First-principles data

According to r²SCAN molecular dynamics, one impact of a neutral 50 eV Xe atom on bare Si(100), with buckled dimers (p(2×2)) (incident along the normal, on a line that passes 1.79 Å from Si at the top and 0.84 Å from Si 1.4 Å below the top, slab at 0 K, depths below the host's highest atom, negative above it) (remark: one trajectory, not a mean) has a depth coordinate of the projectile at time 1.3 fs of -3.74 angstrom, a depth coordinate of the projectile at time 8.9 fs of -3.09 angstrom, a depth coordinate of the projectile at time 16.5 fs of -2.44 angstrom, a depth coordinate of the projectile at time 24.1 fs of -1.79 angstrom, a depth coordinate of the projectile at time 31.9 fs of -1.14 angstrom and a depth coordinate of the projectile at time 40.1 fs of -0.50 angstrom.
At the r²SCAN molecular dynamics level, one impact of a neutral 35 eV Ar atom on (100)-oriented Si0.5Ge0.5 (2×1 surface reconstruction, termination of 1 Cl/dimer atom) (perpendicular incidence, impact site 0.1 Å from the centre of the largest hollow among the top atoms, path missing Ge (1.2 Å below the top) by 1.85 Å and Ge (2.5 Å below the top) by 0.23 Å, slab temperature 0 K, depth origin at the host's highest atom, increasing downward) (remark: the slab is thin for this impact; one trajectory, not a mean) shows a depth coordinate of the projectile at time 31.3 fs of -0.66 angstrom, a depth coordinate of the projectile at time 36.4 fs of -0.01 angstrom, a depth coordinate of the projectile at time 48.8 fs of 1.22 angstrom, a depth coordinate of the projectile at time 51.6 fs of 1.29 angstrom, a depth coordinate of the projectile at time 108.8 fs of -0.58 angstrom and a depth coordinate of the projectile at time 180.2 fs of -3.11 angstrom.